YPd5Se (space group P4/mmm) by PBEsol → density of states within about 0.2 eV of the Fermi energy 0.451 states/eV per atom
Se6 Sn5 (space group C2/m, monoclinic) by HSE06 (remark: doubtful: it includes the strain energy of another functional's geometry) → E_f -0.37 eV atom⁻¹
O4 Pt1 Zn2 (space group Imma, orthorhombic), Imma-type order, 46% pairs of dissimilar atoms by SevenNet-0 (machine-learned potential) → E_f -0.83 eV atom⁻¹
TiCoPtAl (space group I-4m2) by PBEsol → incompressibility 206 GPa